Simulation summary

amorphous 10:1:1 indium-gallium-zinc oxide, In atom (with a share of the trapped electrons; neighbours O at 2.10, 2.12, 2.15 and 2.28 Å; nearest metal In at 2.87 Å; 1.85 Å from the defect) at an O vacancy (charge 0; the missing O was bonded to 3 In; nearest metals In at 1.5 Å, In at 1.9 Å, In at 2.6 Å, In at 3.0 Å and In at 3.5 Å) | HSE06 ΔSCF on r2SCAN geometries (remark: not checked against measurements; a learned potential made the glass) | In 3d BE shift vs. mean In BE of the defect-free film -0.10 eV
a single Al adatom at a B step (with a triangular microfacet), with In in every second site of its edge, of Al(111) | r2SCAN+rVV10 (remark: this method missed its lab check on barriers; the adatom is metastable, as it's lower once it enters or rearranges the surface; the added element's arrangement is assumed) | energy barrier for adatom hops across the upper terrace 0.083 eV | hopping activation energy along the base of the step 0.330 eV | step-edge crossing barrier for a downward hop, referenced to the adatom at the upper edge 0.545 eV | ESB for a descending hop (descent transition state relative to terrace transition state) 0.461 eV | activation energy for step descent via the exchange mechanism, starting at the upper edge 0.161 eV | ESB for descent by exchange (descent transition state relative to terrace transition state) 0.078 eV